{"formula": "ZnTe", "sg": "F-43m", "case": "Gd_Zn", "xc": "r2SCAN+rVV10", "distance from the Gd atom to its nearest neighbour, Te (charge +1) [Å]": 2.95, "displacement of the Gd atom from the lattice site (charge +1) [Å]": 2.05, "distance from the Gd atom to its nearest neighbour, Zn (charge 0) [Å]": 2.82, "displacement of the Gd atom from the lattice site (charge 0) [Å]": 2.32, "distance from the Gd atom to its nearest neighbour, Zn (charge -1) [Å]": 2.81, "displacement of the Gd atom from the lattice site (charge -1) [Å]": 0.29}